At the HSE level, an antimony atom occupying a niobium lattice site in NbAu2 (space group P6/mmm, #191) (dopant: Sb, 25%) shows a DOS near E_F (about ±0.4 eV) of 0.400 states/eV per atom. According to HSE, Ga substituting for Ge (site 2 of 5) in Sn6Ge5Si (space group P3m1) (1 in 15) has a substitutional energy of -0.4 eV. At the r²SCAN level, a neutral missing oxygen atom (site 6 of 7) in BaCuP2O7 (space group P-1, #2) (supercell of 44 atoms) shows a largest atomic spin magnetic moment of 0.738 μ_B. At the HSE level, HfSn2PtS8 (space group P3m1) shows a theoretical largest energy gap near the Fermi level of 1.563 eV and a theoretical energy gap between occupied and unoccupied states of 1.563 eV. According to PBEsol+D3(BJ), neutral interstitial nitrogen in BaLaNO (space group Pca21, #29) (vs. pure elements, 32 atoms/cell) (remark: doubtful: it includes the strain energy of another functional's geometry) has a ΔE_f of -0.1 eV. According to GGA-PBEsol, a carbon atom occupying a nitrogen lattice site (site 1 of 3) in Ga2AlN3 (space group P-4m2, #115) (substituted fraction x = 1/24) (remark: doubtful) has a net magnetic moment of the simulation cell (spin only) of 0.333 μ_B and a largest atomic spin magnetic moment of 0.119 μ_B. At the HSE level, the (100) surface of Ni3Sb (space group I4/mmm, #139) (d_slab = 5.5 Å) shows a DOS near E_F (about ±0.2 eV) of 0.591 states/eV per atom. At the PET-OMat-S (machine-learned potential) level, a copper atom occupying a magnesium lattice site (site 2 of 2) in ordered Mg0.5Hg0.5S (space group Cm, #8) (substituted fraction x = 1/8) shows a substitutional energy of 2.9 eV. According to r²SCAN, FeIr4Zn (space group P4/mmm) (remark: not the ground state; doubtful) has a wavenumber of the lowest-lying optical phonon at the Brillouin zone centre (negative if imaginary) of 48.05 cm-1. At the r²SCAN level, an antimony atom occupying a mercury lattice site (site 1 of 2) in AgHg2InS4 (space group Cm, #8) (substituted fraction x = 1/8) shows a cell length a of 15.03 angstrom, a lattice parameter b of 4.162 angstrom, a cell length c of 7.161 angstrom, an average of the 4 shortest interatomic distances from the doping site of 2.642 angstrom and a change in average atomic volume of 0.788 %. According to GGA-PBEsol, a (100) film of CaAgCuSi2 (about 8 Å thick, with Zn for the outermost Ag) has a WF of 4.0 eV. According to r²SCAN, the (010) surface of MgTe2 (space group Pnnm, #58) (d_slab = 17.6 Å) has a VBM depth below vacuum of 5.0 eV.